Calculated properties

[CCSD(T)//ωB97X-D3(BJ)] dipolar dissociation (DD) channel e⁻ + SiH2Br2 → Br⁻ + [SiH2Br]⁺ + e⁻ (gas phase) (remark: not checked against measurements): thermodynamic energy threshold E_thr at 0 K = 8.41 eV
[r²SCAN-D4//ωB97X-D3(BJ)] gas-phase dissociative electron attachment e⁻ + Sn(OtBu)2 → Sn(OtBu)⁻ + OtBu (remark: not checked against measurements): thermodynamic energy threshold E_thr at 0 K = 2.39 eV
[B2GP-PLYP-D3(BJ)//ωB97X-D3(BJ)] gas-phase dissociative electron attachment e⁻ + BiPh3 → BiPh2⁻ + Ph (remark: not checked against measurements): thermodynamic energy threshold E_thr at 0 K = 1.33 eV
[CCSD(T)//ωB97X-D3(BJ)] the gas-phase dissociative electron attachment e⁻ + ZnMe2(NH3) → ZnMe(NH3) + CH3⁻ (remark: not checked against measurements): thermodynamic energy threshold E_thr at 0 K = 3.20 eV
[B2GP-PLYP-D3(BJ)//ωB97X-D3(BJ)] gas-phase dissociative electron attachment e⁻ + YCl2(SMe) → YCl(SMe) + Cl⁻ (remark: not checked against measurements): thermodynamic energy threshold E_thr at 0 K = 1.79 eV
[r²SCAN-D4//ωB97X-D3(BJ)] the gas-phase ion-pair formation e⁻ + C4H2 → C2H⁺ + C2H⁻ + e⁻, parent molecule: butadiyne (remark: not checked against measurements): thermodynamic energy threshold E_thr at 0 K = 15.45 eV
[r²SCAN-D4//ωB97X-D3(BJ)] gas-phase ion-pair formation e⁻ + Ni(CO)2(py) → Ni(CO)2⁻ + pyridine⁺ + e⁻, py: pyridine (remark: not checked against measurements; the double hybrid and the other functionals disagree): thermodynamic energy threshold E_thr at 0 K = 9.35 eV
[B2GP-PLYP-D3(BJ)//ωB97X-D3(BJ)] dissociative attachment of a free electron to SnClBr3 (gas phase, products SnClBr2⁻ and Br) (remark: not checked against measurements): thermodynamic energy threshold E_thr at 0 K = -1.12 eV
[CCSD(T)//ωB97X-D3(BJ)] e + SeH(SiH3) → H + Se(SiH3)+ + 2e (dissociative ionization, gas phase) (remark: not checked against measurements): thermodynamic energy threshold E_thr at 0 K = 12.36 eV
[r²SCAN-D4//ωB97X-D3(BJ)] gas-phase ion-pair formation e⁻ + InMe(CF3) → InMe⁺ + CF3⁻ + e⁻ (remark: not checked against measurements): thermodynamic energy threshold E_thr at 0 K = 6.94 eV
[r²SCAN-D4//ωB97X-D3(BJ)] gas-phase dissociative ionization e⁻ + Et2S → CH3CH2S⁺ (rearranged) + C2H5 + 2 e⁻, parent molecule: diethyl sulfide (remark: not checked against measurements): thermodynamic energy threshold E_thr at 0 K = 9.93 eV
[r²SCAN-D4//ωB97X-D3(BJ)] e + HfOI → I + HfO+ + 2e (dissociative ionization, gas phase) (remark: not checked against measurements): thermodynamic energy threshold E_thr at 0 K = 10.88 eV
[CCSD(T)//ωB97X-D3(BJ)] the gas-phase dissociative electron attachment e⁻ + SiCl3I → SiCl2I + Cl⁻ (remark: not checked against measurements): thermodynamic energy threshold E_thr at 0 K = 1.01 eV
[B2GP-PLYP-D3(BJ)//ωB97X-D3(BJ)] gas-phase dissociative ionization e⁻ + Mo(PhEt)(CO)3 → Mo(CO)3⁺ + PhEt + 2 e⁻, PhEt: ethylbenzene (remark: not checked against measurements): thermodynamic energy threshold E_thr at 0 K = 11.28 eV
[ωB97M-V//ωB97X-D3(BJ)] the gas-phase dissociative electron attachment e⁻ + Si(NMe2)2(OH) → Si(NMe2)2 + OH⁻ (remark: not checked against measurements): thermodynamic energy threshold E_thr at 0 K = 1.61 eV
[ωB97M-V//ωB97X-D3(BJ)] the gas-phase ion-pair formation e⁻ + Ga(C5Me5)Me → Ga(C5Me5)⁺ + CH3⁻ + e⁻ (remark: not checked against measurements; a structure keeps a stray imaginary mode): thermodynamic energy threshold E_thr at 0 K = 7.45 eV
[B2GP-PLYP-D3(BJ)//ωB97X-D3(BJ)] gas-phase dissociative ionization e⁻ + LaCl2(NEtMe) → LaCl(NEtMe)⁺ + Cl + 2 e⁻ (remark: not checked against measurements): thermodynamic energy threshold E_thr at 0 K = 10.47 eV
[r²SCAN-D4//ωB97X-D3(BJ)] gas-phase dissociative electron attachment e⁻ + GeMe3(OSiMe3) → GeMe3⁻ + OSiMe3 (remark: not checked against measurements): thermodynamic energy threshold E_thr at 0 K = 3.41 eV
[ωB97M-V//ωB97X-D3(BJ)] gas-phase dissociative electron attachment e⁻ + WO2H(OiPr) → W(O)H(OiPr)⁻ + O (remark: not checked against measurements): thermodynamic energy threshold E_thr at 0 K = 6.21 eV
[B2GP-PLYP-D3(BJ)//ωB97X-D3(BJ)] the gas-phase dissociative electron attachment e⁻ + P(OEt)2 → P(OEt)⁻ + OEt (remark: not checked against measurements; a structure keeps a stray imaginary mode): thermodynamic energy threshold E_thr at 0 K = 2.97 eV
[ωB97M-V//ωB97X-D3(BJ)] the gas-phase dissociative ionization e⁻ + AlMe3(PH3) → AlMe2(PH3)⁺ + CH3 + 2 e⁻ (remark: not checked against measurements): thermodynamic energy threshold E_thr at 0 K = 8.77 eV
[PBE0-D3(BJ)//ωB97X-D3(BJ)] loss of F⁻ from CHF2CHF2 on gas-phase electron attachment to leave neutral CHF2CHF, parent molecule: 1,1,2,2-tetrafluoroethane (remark: not checked against measurements): thermodynamic energy threshold E_thr at 0 K = 1.71 eV
[PBE0-D3(BJ)//ωB97X-D3(BJ)] electron-impact ion-pair formation from gas-phase ZnCl(NH2) yielding ZnCl⁺ and NH2⁻ (remark: not checked against measurements): thermodynamic energy threshold E_thr at 0 K = 11.79 eV
[r²SCAN-D4//ωB97X-D3(BJ)] gas-phase dissociative ionization e⁻ + RhCp(CO) → RhCp + CO⁺ + 2 e⁻ (remark: not checked against measurements; a ground state's spin is unsure): thermodynamic energy threshold E_thr at 0 K = 16.16 eV
[B2GP-PLYP-D3(BJ)//ωB97X-D3(BJ)] gas-phase dissociative ionization e⁻ + BMe(OH)2 → BMe(OH)⁺ + OH + 2 e⁻ (remark: not checked against measurements): thermodynamic energy threshold E_thr at 0 K = 12.40 eV
[r²SCAN-D4//ωB97X-D3(BJ)] gas-phase dissociative ionization e⁻ + MoMe(CO) → Mo(CO) + CH3⁺ + 2 e⁻ (remark: not checked against measurements): thermodynamic energy threshold E_thr at 0 K = 12.56 eV
[ωB97M-V//ωB97X-D3(BJ)] the gas-phase dissociative ionization e⁻ + Mo(acac)2 → Mo(acac)⁺ + acac + 2 e⁻, acac: acetylacetonato (remark: not checked against measurements): thermodynamic energy threshold E_thr at 0 K = 10.79 eV
[B2GP-PLYP-D3(BJ)//ωB97X-D3(BJ)] the gas-phase ion-pair formation e⁻ + In(SH) → In⁺ + SH⁻ + e⁻ (remark: not checked against measurements): thermodynamic energy threshold E_thr at 0 K = 6.79 eV
[CCSD(T)//ωB97X-D3(BJ)] e + SiCl2(OH) → Cl + SiCl(OH)+ + 2e (dissociative ionization, gas phase) (remark: not checked against measurements): thermodynamic energy threshold E_thr at 0 K = 12.09 eV
[ωB97M-V//ωB97X-D3(BJ)] the gas-phase dissociative electron attachment e⁻ + CuCp(C2Me2) → CuCp⁻ + MeC≡CMe, C2Me2: 2-butyne (remark: not checked against measurements; a structure keeps a stray imaginary mode): thermodynamic energy threshold E_thr at 0 K = 0.85 eV
[CCSD(T)//ωB97X-D3(BJ)] dipolar dissociation (DD) channel e⁻ + NCl2Br → Cl⁻ + [NClBr]⁺ + e⁻ (gas phase) (remark: not checked against measurements): thermodynamic energy threshold E_thr at 0 K = 7.75 eV
[CCSD(T)//ωB97X-D3(BJ)] dissociative electron attachment to gas-phase SbCl2(SH) forming SH⁻ and SbCl2 (remark: not checked against measurements): thermodynamic energy threshold E_thr at 0 K = 0.32 eV